First-principles data

Compound	Space group	Case	Functional	Result	measured
α-Sr3P2O8	-	uniaxial strain ∥ [11-20]: +1%	r2SCAN meta-GGA	lattice constant a 5.392 Å; lattice constant c 19.79 Å; density 4.496 g/cm³; mean distance to the nearest neighbour 1.758 Å; shortest distance from Sr to its first shell of neighbours 2.436 Å; longest distance from Sr to its first shell of neighbours 2.776 Å	unstrained Sr3P2O8 (R-3m): a = 5.39, c = 19.79 Å; unstrained Sr3P2O8 (trigonal, R-3m): density 4.53 g/cm³
rhombohedral FeCoNi2	#166	-1.5% (0001) biaxial strain	DFT (PBEsol)	lattice constant a 2.421 Å; lattice constant c 24.46 Å; density 9.317 g/cm³; mean distance to the nearest neighbour 2.421 Å; shortest distance from Ni to its first shell of neighbours 2.421 Å; longest distance from Ni to its first shell of neighbours 2.483 Å	-